DFT results

With PBEsol, we obtain for SrHfO₃ (perovskite, 8 f.u.) with Y-for-Hf substitution (×2) and O vacancy (×1) (lowest-energy configuration found, zero stress, space group Pm, pseudocubic axes with a ≤ b ≤ c) (remark: not checked against measurements) a cell parameter a of 4.083 Å, a cell parameter along the b axis of 4.115 Å, a unit-cell dimension c of 4.123 Å, a formula-unit volume of 69.29 Å^3, an average cation–anion–cation bond angle between linked octahedra of 154.4 ° and a max. cell-angle deviation from 90° of 0.6 °.
Calculations on B-doped AlN in the planar-constrained layered hexagonal phase (25% cation substitution, dopants sequentially filling neighboring (0001) planes) (unstrained Al₃₆B₁₂N₄₈ supercell) with PBEsol (remark: not checked against measurements) yield a unit-cell parameter a of 3.286 Å and a cell length c of 4.041 Å.
Calculations on layered hexagonal AlN alloyed with In (16.7% of the cation sublattice), flat layers imposed (εxx = εyy = -1% referred to the wurtzite phase's (0001) plane, one SQS realization, Al₄₀In₈N₄₈) with r²SCAN+rVV10 (remark: not checked against measurements) yield a unit-cell parameter a of 3.140 Å and a cell length c of 4.763 Å.
With LDA, we obtain for the polar Pca2₁ phase of ZrO₂ with 6.25 cat.% La and compensating vacancies on 1.56% of O sites ((001) layer biaxially strained by +3%, one Zr₃₀La₂O₆₃ quasirandom cell, no configurational averaging) (remark: not checked against measurements) a unit-cell parameter a of 5.396 Å, a unit-cell edge b of 5.193 Å and a cell length c of 4.979 Å.